Calculated properties

tetragonal VNi$_3$(101)/cubic GaP(110) stack / r²SCAN+rVV10 with HSE06 band edges (remark: this method failed a lab check: a barrier's change between two metals on one substrate) / electron injection barrier: 1.38 eV / hole injection barrier: 0.83 eV
F-terminated diamond(110) covered by Cr$_3$Si / r²SCAN with HSE06 band edges (remark: this method failed its lab check) / electron injection barrier: 0.37 eV / hole injection barrier: 4.93 eV
LaIr2 on BP(110) / r²SCAN with HSE06 band edges (remark: this method failed its lab check) / electron injection barrier: 1.30 eV / hole injection barrier: 0.65 eV
Ce(001) on LaScO3(100) (orthorhombic perovskite structure) / r²SCAN+rVV10 with HSE06 band edges / electron injection barrier: 1.27 eV
Si(110) covered by LaTe / r²SCAN with HSE06 band edges (remark: this method failed its lab check) / electron injection barrier: 0.56 eV / hole injection barrier: 0.55 eV
H-terminated diamond(100) covered by Ta$_2$C / r²SCAN with HSE06 band edges (remark: this method failed its lab check) / electron injection barrier: 4.87 eV / hole injection barrier: 0.43 eV
Sn(100) on LaAlO3(10−10) (rhombohedral perovskite structure) / r²SCAN+rVV10 with HSE06 band edges / electron injection barrier: 1.27 eV
amorphous Ti0.9Sm0.1O1.95 on Si / r²SCAN with hybrid band edges (remark: a learned potential made the glass; this method failed its lab check; 4f levels left out) / conduction-band offset ΔE$_c$ (Ti$_{0.9}$Sm$_{0.1}$O$_{1.95}$ relative to Si): 0.217 eV / valence-band offset ΔE$_v$ (hole barrier): 3.417 eV
AlAs(001) covered by Zr$_5$Ge$_3$ / r²SCAN with HSE06 band edges (remark: this method failed its lab check) / electron injection barrier: 0.75 eV / hole injection barrier: 1.25 eV
P substituting for Si at the C54-TiSi$_2$(111)/Si(001) interface, at a coverage of 1.12 × 10¹⁴ atoms cm⁻² / r2SCAN (remark: an idealized interface; this method failed its lab check) / n-type Schottky barrier Φ$_{Bn}$: 0.30 eV / SBH for holes: 0.48 eV
Si(100) covered by ErSi, with Ir segregation / r²SCAN with HSE06 band edges (remark: this method failed its lab check; 4f levels left out) / electron injection barrier: 0.52 eV / hole injection barrier: 0.60 eV
trigonal Ti$_2$O(10-10)/orthorhombic SrSi$_6$N$_8$(100) stack / r²SCAN+rVV10 with HSE06 band edges (remark: this method failed a lab check: a barrier's change between two metals on one substrate) / electron injection barrier: 1.13 eV / hole injection barrier: 3.31 eV